[LC-ωPBE-D3(BJ)/SMD//B3LYP-D4] the aqueous cleavage of the Si-N bond of SiF3-NHSiH3 (a cluster model of silicon nitride) by water, no further explicit waters, etchant at 1 mol/L, associative path (remark: this method missed its lab check; ωB97M-V's Si-N barriers are far below those from measured etch rates): Gibbs energy barrier at 25 °C (largest rise from the reactants or any minimum reached first) = 101.5 kJ/mol, log10 of the Eyring rate per bond in s⁻¹ (25 °C, in pure water) = -5.0
[HSE06 on r²SCAN+rVV10 geometries] polar orthorhombic (Pca21) HfO₂ with S on 3.12% of the anion sites, stress-free, Hf32O62S2 cell, uniform polarization reversal with oxygen crossing the cation planes, through Pbcm: calculated band gap (at the transition state) = 4.16 eV
[RPBE] an O vacancy near the interface of amorphous HfO2 on amorphous In3GaZn2O8, 2.0 Å into the amorphous In3GaZn2O8 from interface 2, total charge 0, reaction: the O vacancy + H2 → 2 H on its cations (remark: one path at one site in one model; only one step of a longer route, starting from an intermediate; not checked against measurements): forward barrier = 0.76 eV, reverse barrier = 0.66 eV, reaction energy (final less initial state) = 0.11 eV
[optB88-vdW//rev-vdW-DF2] SiH₃Cl(ads) → SiH₂Cl(ads) + H(ads) on Si-terminated PtSi(011), axes b < a < c, at an Pt precoverage of 17.7 nm⁻², 1.58 nm² cell (remark: the same calculation in rev-vdW-DF2 missed its lab check on clean surfaces' barriers; an adsorbed state may be short-lived; it may split as it lands; the path may rise further; only an estimate, as no saddle converged; further bonds break past the saddle; the top lies below the separated reactants or products): activation barrier from the adsorbed reactant = -0.03 eV
[DD-PBE0 on HSE06 geometries] theta-aluminum(III) oxide, vacancy–nitrogen complex (VAl–NO), charge +3, spin 1/2, on the Al site with 4 O at a mean 1.77 Å and the O site with 3 Al at a mean 1.83 Å, about Cs symmetry: net spin on all the Al atoms = 0.02 electrons, net spin on all the N atoms = 0.52 electrons, net spin on all the O atoms = 0.47 electrons
[r2SCAN] amorphous-phase In₂O₃, interstitial H (charge -1; with two electrons trapped on metals) (remark: not checked against measurements; a learned potential made the glass; without the cell's charged background, about 0.2 eV higher per unit of positive charge; with the core hole its sign may differ; most sites may ionize in a larger cell; some sites aren't minima in HSE06; most sites include a lasting rearrangement of the glass; most sites are probably less stable than at charge +1): initial-state O 1s binding-energy shift (averaged over the O other than a hydroxyl's within 4 Å of the defect, relative to the same atoms without it, mean over 35 sites) = -0.03 eV, initial-state O 1s binding-energy shift (averaged over the O other than a hydroxyl's within 4 Å of the defect, relative to the same atoms without it, lowest of 35 sites) = -0.25 eV, initial-state O 1s binding-energy shift (averaged over the O other than a hydroxyl's within 4 Å of the defect, relative to the same atoms without it, highest of 35 sites) = 0.24 eV
[HSE06 on r²SCAN geometries] amorphous oxide with a metal composition of In:Ga:Zn = 2:1:2, In atom (bonded to 5 O; 2.71 Å from the defect) at interstitial H (charge +1; as a hydroxyl; nearest metals In at 2.6 Å, In at 2.7 Å, Ga at 2.7 Å, In at 2.8 Å and In at 3.0 Å) (remark: such values missed their lab check, which had only other elements; a learned potential made the glass; the sign means little, as η is near 1): quadrupole coupling C_Q of ¹¹⁵In = 174 MHz
[HSE06] monoclinic ZrO2 in P21/c, Ta on Zr's site next to interstitial H, charge +1, spin 1/2, about C1 symmetry (remark: this charge is never the stable one): net spin on all the H atoms = 0.02 electrons, net spin on all the O atoms = 0.24 electrons, net spin on all the Ta atoms = 0.66 electrons, net spin on all the Zr atoms = 0.08 electrons
[ωB97X-D3(BJ)] transition state of the gas-phase ligand metathesis of TaI₅ with BCl₃ yielding TaClI₄ and BCl₂I, singlet path, step 1 of 2: B-I distance (bond that the reaction forms) = 2.73 Å, B-I Mayer bond order (bond that the reaction forms) = 0.32
[optB88-vdW on rev-vdW-DF2 geometries] bare Rh(111) surface, ordered monolayer of the sulfonic acid C8H18O3S (R-SO3H → RSO3* + ½ H2, R = octyl) (remark: this kind of calculation missed its lab check): packing density with the lowest energy per molecule (out of 3.22, 4.02 and 4.6) = 4.60 molecules/nm²
[r²SCAN on r²SCAN+rVV10 geometries] vitreous As₂Se₃, one NH3 molecule (remark: not checked against measurements; a learned potential made the glass; in some cells one of the path's saddles is unconfirmed, so the barrier may be too low, or a lower path may be missing): barrier to permeation (highest point of the easiest path through the glass, relative to the free gas, median over 5 cells) = 0.64 eV
[r2SCAN] (40-43) twin boundary in TaN with the WC structure (remark: a lower structure may exist): radius of the largest interstitial hole, to the nearest nucleus = 2.15 Å